Simulation summary

According to r2SCAN, polar orthorhombic HfO₂ (space group 29) with cation-site Gd at 6.25% and compensating O vacancies on 1.56% of the O sublattice ((001) film, +2% biaxial strain, one Hf₃₀Gd₂O₆₃ SQS) (remark: not checked against measurements) has an a-axis lattice parameter of 5.372 angstrom, a cell parameter b of 5.150 angstrom and a lattice constant c of 5.038 angstrom.

According to r2SCAN, RbIn₄ [No. 139] has an a-axis length of 4.946 angstrom and a lattice parameter c of 12.703 angstrom.

At the LDA level, wurtzite GaN with Er on 25% of the cation sites (stress-free, one quasi-random Ga36Er12N48 cell) (remark: not checked against measurements) shows an a-axis lattice parameter of 3.301 angstrom and a lattice constant c of 5.216 angstrom.

According to LDA, TiO₂ (anatase, 16 f.u.) with Al on 1 of the Ti sites and F on 1 of the O sites (most stable configuration found, fully relaxed, Pm symmetry, ideal anatase axes, a ≤ b) (remark: not checked against measurements) has a cell length a of 3.736 angstrom, a unit-cell edge length b of 3.738 angstrom, a lattice parameter c of 9.440 angstrom and a volume per f.u. of 32.96 Å³.